Cs2AgFeCl6 double perovskite; DFT (r2SCAN); calculated smallest direct gap: 0.76 eV
ScMn6GaSn5 [P6mm]; DFT (r2SCAN); site magnetic moment (max.): 3.71 μB; magnetisation μ_0M: 0.98 T; absolute spin polarisation at the Fermi level: 49 %; energy gain of the FM state over the most stable alternative spin configuration: 6 meV per magnetic atom
SiAs2S5 [C2]; r²SCAN+rVV10; total magnetic moment per atom: 0.00 Bohr magnetons per atom
Cs2BiInCl6 [C2/m]; HSEsol; ΔH_f: -1.50 eV/atom
PdIn4Br4 [P-43m]; optB86b-vdW (remark: the crystal is unstable); energy of decomposition with release of solid Br: -3.25 eV per Br atom
NaAuBr4 [P-1]; r²SCAN+rVV10; crystallographic density D_x: 5.10 g/cm³; formation energy ΔE_cp relative to the most competing phases: 9 meV per atom; cohesive energy: 2.55 eV/atom
CsYTe2 [R-3m]; r²SCAN+rVV10; crystallographic density D_x: 5.09 g/cm³; formation energy ΔE_cp relative to the most competing phases: -88 meV per atom; cohesive energy: 4.20 eV/atom
KCrSe2 [R-3m], start: HSE06; spin-polarised G0W0 from HSE06; HSE06+G0W0 offset of the lowest empty d level above the conduction band minimum: 0.00 eV
MgGa2ZrN4 [P-3m1]; r²SCAN+rVV10; ΔH_f: -1.04 eV/atom
NaNiMn2O6 [Cm]; DFT (PBE); ΔH_f: -1.52 eV/atom
NaLiB2O3F2 [R32]; DFT (r2SCAN); crystallographic density D_x: 2.81 g/cm³; formation energy ΔE_cp relative to the most competing phases: 114 meV per atom; cohesive energy: 5.51 eV/atom
CaTa2B6 [P6/mmm]; DFT (PBE); crystallographic density D_x: 8.62 g/cm³; cohesive energy: 6.79 eV/atom; Fermi-level density of states: 0.27 per eV per atom